GGA-PBEsol predicts that PdPt2NiGe2 (space group P3m1, trigonal) has a density of states within about 0.2 eV of the Fermi level of 0.400 states/eV per atom. r²SCAN predicts that Sc3AgZn2 (space group P-3m1, trigonal) has a density of states within about 0.2 eV of the Fermi level of 0.734 states/eV per atom. r²SCAN gives NiNb (space group Pm-3m, cubic) a density of states within about 0.2 eV of the Fermi level of 1.413 states/eV per atom and a mean Fermi velocity of 3.376 10⁵ m/s. rev-vdW-DF2 predicts that Au2AgPd2Zn2 (space group C2/m, monoclinic) has a density of states within about 0.2 eV of the Fermi level of 0.289 states/eV per atom.